## amorphous SiO2 with 4.1 OH per nm², reaction O-H* + Hf(NMe2)4 → O-Hf(NMe2)3* + HNMe2 (Hf(NMe2)4 = tetrakis(dimethylamido)hafnium) at a full inhibitor layer of bis(dimethylamino)dimethylsilane (bound by SiMe2(NMe2)2 + H* → SiC4H12N* + C2H7N; 2.1 per nm²), 1.45 nm² cell
r2SCAN+rVV10 results
remark: not checked against measurements; one patch of a glass that a learned potential made; the slab has a lower form
ΔE<sub>TS</sub> (vs. separated reactants): -0.27 eV
activation barrier relative to the adsorbed state: 0.45 eV
energy of the adsorbed products relative to the separated reactants: -1.28 eV
reaction energy between isolated reactants and isolated products: -0.76 eV